Calculated properties

crystal  system  theory  remark  specific surface energy (mean of both faces, relative to the crystal and free HF and H2O at 0 K) [J m⁻²]  ΔE vs. bulk m-phase (P21/c) and free HF and H<sub>2</sub>O at 0 K [meV per cation]  ΔE per O → 2 F exchange vs. the bare slab (HF in, H<sub>2</sub>O out, negative if favorable) [eV]  absolute vacuum-level difference between the two surfaces [eV]  ionisation potential shift relative to the clean slab (measured from the bulk valence band maximum, averaged over the two faces) [eV]
unsupported (110) nanosheet comprising 8 cationic layers of t-ZrO<sub>2</sub> (P42/nmc)  indexed with a = 3.6 Å, b = 3.6 Å, c = 5.2 Å, 2 × (O → 2 F) per 26 Å² surface cell on each side  HSE06 on r²SCAN+rVV10 geometries  not checked against measurements; it may have no barrier to the lower form; only metastable  -1.4  -189.0  -2.534  0.01  0.09